Simulation summary

Compound	Symmetry	Theory	Maximum spin moment within an atomic sphere [μB]
FeIr2	Cmcm	r2SCAN	3.04